DFT results

Fe4 Ni5 (space group I4/mmm) / LDA / mean density of states in a window of roughly ±0.2 eV centred on E_F 1.090 states/eV per atom / spin polarization ratio near the Fermi energy -70.14 % / largest atomic spin magnetic moment 2.646 μ_B
Na3 Zn1 (space group Fm-3m) / PBEsol / mean density of states in a window of roughly ±0.2 eV centred on E_F 0.426 states/eV per atom / average v_F 8.147 10⁵ m/s / Voigt–Reuss–Hill shear modulus 3.91 GPa / Young's modulus E in the Hill approximation 10.64 GPa / elastic modulus C11 13.81 GPa / elastic modulus C12 12.16 GPa
Au2 Ga2 Pd3 (space group C2/m), -3% uniaxial strain parallel to [001] / PBEsol (remark: doubtful: the cells may differ in a second way, such as a distortion that only some of them made, so their differences needn't come from the stated change) / mean density of states in a window of roughly ±0.2 eV centred on E_F 0.344 states/eV per atom / elastic strain energy -1.118 meV atom⁻¹ / applied uniaxial stress (σ > 0 for tension) -0.467 GPa
Mo1 Nb4 Re1 (space group Cmmm), at 6 GPa / r2SCAN-L / mean density of states in a window of roughly ±0.2 eV centred on E_F 0.573 states/eV per atom
Al5 As4 P1 (space group R-3m) / r²SCAN / mean density of states in a window of roughly ±0.2 eV centred on E_F 0.316 states/eV per atom
In4 N1 Sb3 (space group R3m) / GAM / mean density of states in a window of roughly ±0.2 eV centred on E_F 0.185 states/eV per atom
Mo3 Si2 W3 (space group R32), biaxially strained by +2% in the (0001) plane, cell otherwise fixed / HSE06 / mean density of states in a window of roughly ±0.2 eV centred on E_F 0.350 states/eV per atom / elastic strain energy 23.25 meV atom⁻¹ / ⟨σ_∥⟩ (tension positive) 12.16 GPa
C1 Ge3 Si2 (space group Cm), -1% (001) biaxial strain / PBEsol / mean density of states in a window of roughly ±0.2 eV centred on E_F 0.113 states/eV per atom / elastic strain energy 2.363 meV atom⁻¹ / ⟨σ_∥⟩ (tension positive) -1.997 GPa
Rh5Al3 (space group Cmmm), on the lattice of Pd5Al3 / LDA / mean density of states in a window of roughly ±0.2 eV centred on E_F 0.867 states/eV per atom
Ga (space group Pm-3n) / SCAN (remark: doubtful: differences from other cells or methods may come from unequal k-meshes, smearings or other settings) / mean density of states in a window of roughly ±0.2 eV centred on E_F 0.353 states/eV per atom
Al4 Hf2 Y1 (space group I4/mmm) / LDA / mean density of states in a window of roughly ±0.2 eV centred on E_F 0.819 states/eV per atom
Ir2 Ni1 (space group Cmcm) / PBEsol / mean density of states in a window of roughly ±0.2 eV centred on E_F 1.185 states/eV per atom / Voigt–Reuss–Hill shear modulus 167.4 GPa / Young's modulus E in the Hill approximation 430.4 GPa / isotropic Poisson ratio (VRH) 0.285 / longitudinal wave velocity of the polycrystalline aggregate 5.423 km s⁻¹ / transverse acoustic velocity v_T in polycrystalline form 2.973 km s⁻¹
Hf2AuAl (space group I4/mmm) / vdW-DF3-opt1 / mean density of states in a window of roughly ±0.2 eV centred on E_F 0.883 states/eV per atom / average v_F 4.284 10⁵ m/s
Ca1 Ga1 Ge1 La1 (space group Amm2) / vdW-DF3-opt1 / mean density of states in a window of roughly ±0.2 eV centred on E_F 0.494 states/eV per atom / average v_F 3.096 10⁵ m/s
Hf2 S4 Te2 V1 (space group P3m1) / rev-vdW-DF2 / mean density of states in a window of roughly ±0.2 eV centred on E_F 0.397 states/eV per atom / spin polarization ratio near the Fermi energy 53.42 % / largest atomic spin magnetic moment 1.277 μ_B
Mn1 Ru5 Si4 (space group P4/mmm) / r2SCAN+rVV10 (remark: not the ground state) / mean density of states in a window of roughly ±0.2 eV centred on E_F 0.335 states/eV per atom / largest atomic spin magnetic moment 3.717 μ_B